Calculated properties

GaIn3N4 (No. 160); DFT (PBEsol); formation enthalpy -0.08 eV per atom